{"formula": "intermetallic MnPt5Ni6(010) surface", "sg": "No. 65", "case": "film thickness 5.6 Å", "xc": "r2SCAN", "remark": "doubtful", "work function φ [eV]": 4.9}
{"formula": "intermetallic Ta3Pt4", "case": "thin (110)-oriented layer, ca. 7 Å thick", "xc": "PBEsol", "electronic DOS in a window of about ±0.2 eV centered on the Fermi energy [states/eV per atom]": 0.643}
{"formula": "barium tin sulfide (BaSnS3)", "sg": "No. 62", "xc": "HSE06", "computed E_gap [eV]": 1.7}
{"formula": "W2Se3Te", "sg": "No. 187", "case": "neutral W_Te center, calculated in a cell of 48 atoms", "xc": "r²SCAN+rVV10", "average nearest-neighbor outward relaxation at the defect site [Å]": -0.158, "maximum change in position of a host atom [Å]": 0.158}
{"formula": "hafnium titanium sulfide (HfTiS2)", "sg": "No. 44", "xc": "PET-OMAD-S (machine-learned potential)", "mixing enthalpy with respect to P-6m2 TiS and P-6m2 HfS [meV/atom]": 23.31}
{"formula": "2H-BaNiO3", "sg": "No. 194", "case": "Si_O center, 1 in every 18 substituted", "xc": "MS-PBEl", "total spin magnetic moment of the cell [μ_B]": 4, "maximum local spin moment [μ_B]": 0.793}
{"formula": "neptunium selenide (NpSe3)", "sg": "No. 11", "case": "atomically thin sheet, 2-layer-thick film", "xc": "rVV10", "magnetic moment per atom [μ_B/atom]": 0.8}
{"formula": "Sn2Si7C", "sg": "R3m", "case": "neutral C-on-Si antisite (site 5 of 7), 40-atom cell", "xc": "PBEsol", "electronic DOS in a window of about ±0.4 eV centered on the Fermi energy [states/eV per atom]": 0.136}
{"formula": "intermetallic BaPtIn2(001) surface", "sg": "No. 63", "case": "film thickness 12.0 Å", "xc": "r2SCAN", "work function φ [eV]": 3.7}
{"formula": "intermetallic LaRhSn2", "sg": "No. 166", "xc": "MS1", "electronic DOS in a window of about ±0.4 eV centered on the Fermi energy [states/eV per atom]": 0.507}
{"formula": "magnesium mercury zinc sulfide (Mg2HgZn3S6)", "sg": "No. 8", "case": "Sb_Zn center (site 3 of 3), 1 in every 9 substituted", "xc": "B1WC", "computed HOMO-LUMO energy gap ΔE_HL [eV]": 0.958, "total spin magnetic moment of the cell [μ_B]": 1, "maximum local spin moment [μ_B]": 0.487}
{"formula": "yttrium silver zirconium sulfide (YAgZrS4)", "sg": "No. 74", "case": "Se_S center (next to 1 Ag, 2 Y and 1 Zr), 1 in every 16 substituted", "xc": "HSE06", "remark": "doubtful: it includes the strain energy of another functional's geometry", "ΔE_sub [eV]": 0.3}
{"formula": "FeSi-type CoSi", "case": "Hf_Co center, 1 in every 16 substituted", "xc": "vdW-DF2", "ΔE_sub [eV]": 2.2}
{"formula": "Cu2ZnSnS4", "sg": "I-4", "case": "Lu substituting for Sn, 1 in 4", "xc": "MACE-MPA-0 (machine-learned potential)", "ΔE_sub [eV]": -3.1}
{"formula": "Al3PAs2(100) surface", "sg": "No. 119", "case": "film thickness 6.0 Å", "xc": "HSE06", "computed minimum vertical band gap [eV]": 1.142}
{"formula": "Yb2ZnS2Te2O14", "sg": "No. 2", "case": "Y_Yb center, 1 in every 4 substituted", "xc": "PBEsol", "a [Å]": 5.428, "b-axis lattice constant [Å]": 7.992, "c [Å]": 8.089, "avg. dopant–NN distance (6 neighbors) [Å]": 2.274, "ΔV/V (per-atom volumes) [%]": 0.280}
{"formula": "indium aluminum nitride (In3Al2N5)", "sg": "No. 44", "case": "neutral Va_Al center, calculated in a cell of 30 atoms", "xc": "LDA", "computed HOMO-LUMO energy gap ΔE_HL [eV]": 0.000}
{"formula": "sodium copper zirconium fluoride (NaCuZr2F11)", "sg": "No. 2", "case": "neutral Ar_i center, 30-atom supercell, elemental reference states", "xc": "SevenNet-0 (machine-learned potential)", "formation energy [eV]": 0.5}
{"formula": "LaCO", "sg": "C2/m", "case": "(010) surface, 7.9 Å film", "xc": "PBEsol", "IP [eV]": 4.5}
{"formula": "HfAsP", "sg": "P4/nmm", "case": "(100) surface, 14.3 Å film", "xc": "r²SCAN+SOC", "remark": "doubtful: it includes the strain energy of another functional's geometry", "E_surf [J/m²]": 1.4}
{"formula": "sodium aluminum selenide (NaAlSe2)", "sg": "No. 12", "case": "(001) surface plane, film thickness 11.3 Å", "xc": "PBEsol", "IP [eV]": 6.2}
{"formula": "sodium cadmium phosphide (NaCd4P3)", "sg": "No. 166", "case": "(11-20) surface plane, film thickness 10.8 Å", "xc": "PBEsol+D3(BJ)", "remark": "doubtful: it includes the strain energy of another functional's geometry", "E_surf [J/m²]": 1.0}
{"formula": "intermetallic SrRh2Sn2(100) surface", "sg": "No. 129", "case": "film thickness 9.0 Å", "xc": "r²SCAN+SOC", "remark": "doubtful: it includes the strain energy of another functional's geometry", "E_surf [J/m²]": 1.0}
{"formula": "Hf3SiN(110) surface", "sg": "No. 63", "case": "film thickness 12.9 Å", "xc": "r2SCAN", "E_surf [J/m²]": 2.4}
{"formula": "Ca4Al2N", "case": "(110) film, about 8 Å thick (on the ordered crystal's own axes), with Mg for the outermost Ca", "xc": "PBEsol", "computed E_gap [eV]": 0.0}
{"formula": "intermetallic SrRh2Ga2(100) surface", "sg": "No. 139", "case": "film thickness 6.5 Å", "xc": "PET-OMat-S (machine-learned potential)", "E_surf [J/m²]": 1.2}
{"formula": "intermetallic MgMnAu2", "case": "thin (110)-oriented layer, approximately 9 Å thick, with Cd on the outermost Mg sites", "xc": "HSE06", "remark": "doubtful", "electron spin polarization in an energy window around E_F [%]": -16.85}
{"formula": "Sn2Ge5Si", "sg": "No. 6", "case": "neutral Va_Sn center (next to 2 Ge and 2 Si), 32-atom supercell, elemental reference states", "xc": "MS2", "remark": "doubtful: it includes the strain energy of another functional's geometry", "formation energy [eV]": 3.4}
{"formula": "BaGa3", "case": "(10-11) film, about 7 Å thick", "xc": "r2SCAN", "work function φ [eV]": 3.4}
{"formula": "intermetallic ScHfPtPd", "sg": "No. 216", "case": "neutral Va_Pd center, calculated in a cell of 32 atoms", "xc": "r²SCAN+SOC", "electronic DOS in a window of about ±0.4 eV centered on the Fermi energy [states/eV per atom]": 0.761}
{"formula": "intermetallic MoPd2", "sg": "No. 63", "xc": "PBEsol", "formation energy per atom [eV atom⁻¹]": -0.1}
{"formula": "vanadium sulfide (V5S8)", "sg": "No. 12", "case": "Ga_S center (site 2 of 3), 3.12% Ga-doped", "xc": "PBEsol", "remark": "doubtful: a label or description may not fit the structure that was computed", "avg. dopant–NN distance (3 neighbors) [Å]": 2.710}